Computed values

Within r2SCAN+rVV10, a surface Ni atom (bonded to H and 4 Si, and to Si of the adsorbate; 0.1 Å above the adsorbate-free surface's top heavy atom) beside reacted SiH3 (split into SiH2 (on Ni and Si) and H (on Si)) on bare NiSi(010), in the setting Pnma, whose b is the shortest axis (coverage 0.89 per nm²) (remark: the thin slab distorts; the surface is metastable, as it has a lower form; other products may be lower) is found to have a Ni–H bond length of 1.68 Å, a Ni-Si bond length (min) of 2.26 Å, a longest Ni–Si bond length of 2.32 Å and a surface–adsorbate Ni–Si bond length of 2.52 Å.